Calculated properties

According to r2SCAN on r2SCAN+rVV10 geometries, a surface Al atom (bonded to 3 O, and to Cl of the adsorbate; 0.5 Å above the adsorbate-free surface's top heavy atom) beside the adsorbed product of the step HfCl4 → HfCl3* + Cl* on bare (0001) surface of α-Al$_2$O$_3$ (adsorption density 0.73 nm⁻²) (remark: the product may have lower forms) has an initial-state Bader charge of Al (no core hole) of 2.47 e and a net Bader charge of the core-ionized aluminum atom, core-hole charge included of 2.90 e.
At the DFT (r2SCAN) level, an oxygen-on-nitrogen substitution in w-aluminium nitride (charge state -1) shows a q$_{Bader}$(Al) for one atom 3.0 Å from the defect center of 2.39 e, an average partial charge from Bader analysis of 3 nitrogen atoms 3.2 Å away from the defect center of -2.41 e, a q$_{Bader}$(N) for one atom 3.4 Å from the defect center of -2.43 e, a q$_{Bader}$(N) for one atom 4.2 Å from the defect center of -2.45 e, a q$_{Bader}$(Al) for one atom 4.4 Å from the defect center of 2.40 e and a q$_{Bader}$(Al) for one atom 5.3 Å from the defect center of 2.40 e.
According to r2SCAN on r2SCAN+rVV10 geometries, a surface Al atom (bonded to 6 Ru and 4 Al, and to I of the adsorbate; level with the adsorbate-free surface's top heavy atom) beside reacted SiH2I2 (split into SiH (on Ru), H (on Ru), I (on Ru) and I (on Al and Ru)) on bare RuAl(110) surface (adsorption density 1.00 nm⁻²) (remark: other products may be lower) has an initial-state Bader charge of Al (no core hole) of 1.92 e and a net Bader charge of the core-ionized aluminum atom, core-hole charge included of 0.43 e.